According to vdW-DF3-opt1, Ba5SrMg4 (space group P4/mmm) has a DOS near E<sub>F</sub> (about ±0.4 eV) of 1.105 states/eV per atom. According to DFT-r2SCAN, a neutral zirconium-on-niobium antisite (Zr<sub>Nb</sub>) in ZrNbSb (space group #139) (30-atom cell) has a DOS near E<sub>F</sub> (about ±0.4 eV) of 0.500 states/eV per atom. At the DFT (LDA) level, Pd<sub>5</sub>CdP (space group #123) shows a DOS near E<sub>F</sub> (about ±0.4 eV) of 0.439 states/eV per atom. At the mBEEF level, Ca3PdGa3Ge2 (space group P31m) shows a DOS near E<sub>F</sub> (about ±0.4 eV) of 0.313 states/eV per atom. According to HISS, a neutral iridium-site vacancy (V<sub>Ir</sub>) (7-fold site) in Y<sub>3</sub>Ir<sub>7</sub>Ni<sub>2</sub> (space group #12) (36-atom cell) has a DOS near E<sub>F</sub> (about ±0.4 eV) of 0.526 states/eV per atom. According to r2SCAN+SOC, a molybdenum substitutional on platinum (Mo<sub>Pt</sub>) in L11 PtCu (1 in 16) has a DOS near E<sub>F</sub> (about ±0.4 eV) of 0.535 states/eV per atom. At the DFT-r2SCAN level, an aluminum substitutional on silicon (Al<sub>Si</sub>) in CaFe<sub>2</sub>Si<sub>2</sub> (space group #139) (1 in 10) shows a DOS near E<sub>F</sub> (about ±0.4 eV) of 0.501 states/eV per atom, a spin polarization P close to the Fermi level of 7.75 %, a total spin moment per cell of 19.31 μ_B and a largest atomic spin magnetic moment of 2.221 μ_B. According to PBEsol+D3(BJ), a neutral Ga vacancy (next to 4 Al and 8 Ga) in Ga6AlSn (space group P4/mmm) (32-atom cell) (remark: doubtful) has a DOS near E<sub>F</sub> (about ±0.4 eV) of 0.477 states/eV per atom. At the optPBE-vdW level, Zr<sub>5</sub>CuSb<sub>3</sub> (space group #193) shows a DOS near E<sub>F</sub> (about ±0.4 eV) of 0.617 states/eV per atom. According to HISS, AuAsTe (space group #62) has a DOS near E<sub>F</sub> (about ±0.4 eV) of 0.203 states/eV per atom. According to DFT-HSE06, a calcium substitutional on yttrium (Ca<sub>Y</sub>) in CrB-type yttrium monosilicide (1 in 16) has a DOS near E<sub>F</sub> (about ±0.4 eV) of 0.412 states/eV per atom. According to v2-sregTM, Hf<sub>3</sub>RhCu<sub>2</sub>Al<sub>3</sub> (space group #157) has a DOS near E<sub>F</sub> (about ±0.4 eV) of 0.637 states/eV per atom. According to DFT-r2SCAN, Ag substituting for Pt (10-fold site) in CaPt4Ga6 (space group P-6m2) (1 in 12) has a DOS near E<sub>F</sub> (about ±0.4 eV) of 0.335 states/eV per atom. At the DFT-PBEsol level, a cadmium substitutional on niobium (Cd<sub>Nb</sub>) in niobium subcarbide (Nb<sub>2</sub>C) (space group #164) (1 in 18) shows a DOS near E<sub>F</sub> (about ±0.4 eV) of 0.478 states/eV per atom. At the DFT-r2SCAN level, TiW (space group #146) shows a DOS near E<sub>F</sub> (about ±0.4 eV) of 0.946 states/eV per atom. At the DFT-PBEsol level, a scandium substitutional on titanium (Sc<sub>Ti</sub>) in Ta<sub>5</sub>Ti<sub>2</sub>C<sub>7</sub> (space group #166) (25% Sc) shows a DOS near E<sub>F</sub> (about ±0.4 eV) of 0.282 states/eV per atom. At the DFT-PBEsol level, a neutral silver-site vacancy (V<sub>Ag</sub>) (next to 6 Al and 3 Zr) in ZrAgAl (space group #157) (27-atom cell) shows a DOS near E<sub>F</sub> (about ±0.4 eV) of 0.612 states/eV per atom. According to DFT-r2SCAN, a neutral nitrogen self-interstitial (N<sub>i</sub>) in Sc<sub>3</sub>TiN<sub>4</sub> (space group #65) (32-atom cell) has a DOS near E<sub>F</sub> (about ±0.4 eV) of 0.185 states/eV per atom. At the DFT-r2SCAN level, Cu substituting for Co in inverse Heusler Mn2CoGe (space group F-43m) (1 in 8) (remark: doubtful) shows a DOS near E<sub>F</sub> (about ±0.4 eV) of 0.527 states/eV per atom, a spin polarization P close to the Fermi level of -27.47 %, a total spin moment per cell of 63.71 μ_B and a largest atomic spin magnetic moment of 3.839 μ_B. At the DFT-PBEsol level, Te substituting for I (site 2 of 3) in La6Ge3I5 (space group P-1) (1 in 10) shows a DOS near E<sub>F</sub> (about ±0.4 eV) of 0.281 states/eV per atom. According to DFT-PBEsol, Zn substituting for Pd (site 1 of 3) in Pd4Ni2Ge2Si (space group Amm2) (1 in 16) has a DOS near E<sub>F</sub> (about ±0.4 eV) of 0.218 states/eV per atom. According to r2SCAN+SOC, RhPd<sub>8</sub> (space group #139) has a DOS near E<sub>F</sub> (about ±0.4 eV) of 1.702 states/eV per atom. At the DFT (LDA) level, a lead substitutional on magnesium (Pb<sub>Mg</sub>) (4-fold site) in β′-Mg<sub>9</sub>Si<sub>5</sub> (1 in 18) shows a DOS near E<sub>F</sub> (about ±0.4 eV) of 0.196 states/eV per atom. According to HISS, V8N (space group P42/mnm) has a DOS near E<sub>F</sub> (about ±0.4 eV) of 0.696 states/eV per atom.